Simulation summary

We ran DFT (r2SCAN) on Ni8PtSi4B2 [I-42m] and found that its average interband ε₂ between 800 and 2500 nm is 30.

We ran DFT (r2SCAN) on Ag2PdSc [F-43m] and found that its average interband ε₂ between 800 and 2500 nm is 21.